First-principles data

At the DFT (r2SCAN) level, NiIr2Zn8 (Immm) shows an Ir quadrupolar coupling magnitude of 344 MHz and a highest nuclear quadrupole resonance frequency of iridium of 198 MHz. At the r2SCAN shifted to the HSE06 gap level, orthorhombic LaO3 (Cmcm, no. 63) shows a RI (long-wavelength limit) of 2.40, a high-frequency dielectric constant of 5.78, an index of refraction at 589 nm of 3.25, a long-wavelength birefringence of 0.449, a birefringence at 589 nm of 2.344 and a direct-transition absorption onset at α = 1 × 10⁴ cm⁻¹ of 1.95 eV. According to r2SCAN with spin–orbit coupling, holes in orthorhombic NiTa2S5 (Cmcm, no. 63) (remark: The undoped crystal's own electrons and holes change the coefficient by 10 μV/K or more up to 10²⁰ per cm³ at 300 K, up to 10²⁰ at 600 K and up to 10²¹ at 900 K, and the second set's often at heavier doping and lower temperature too. Those values, of which some even have their sign reversed, hang on the gap, and on giving electrons and holes the same relaxation time. r2SCAN usually makes a gap too narrow. HSE06 gives these bands a gap of 0.46 eV) has a (PF/τ)_max (900 K) of 2.8 ×10¹⁰ W/(m K² s). At the DFT (r2SCAN) level, hexagonal Bi2FeSc6 (P-62m, no. 189) shows a mean spins by Hirshfeld partitioning (Fe) of 2.21 μB. According to DFT (r2SCAN), the 197Au Mössbauer spectrum of orthorhombic AuCu5Y6 (Cmmm, no. 65) has a Mössbauer quadrupole splitting of gold of 0.11 mm/s. According to DFT (r2SCAN), cubic IrNi8S8 (Fm-3m, no. 225) has a magnetic ordering (Curie) temperature of 71 K, a spin wave stiffness D of 457 meV Å² and a micromagnetic exchange stiffness of 2.6 pJ/m. According to DFT (r2SCAN), monoclinic ZnAu6PtBa2 (C2/m, no. 12) has an EFG V_zz (Pt) of -20.0 ×10²¹ V/m² and a (V_xx − V_yy)/V_zz at the Pt site of 0.79. At the r2SCAN+U+rVV10 level, triclinic Co3Rb6Cl14 (P1, no. 1) shows an effective mass of holes in the a direction of 5.6 m_0.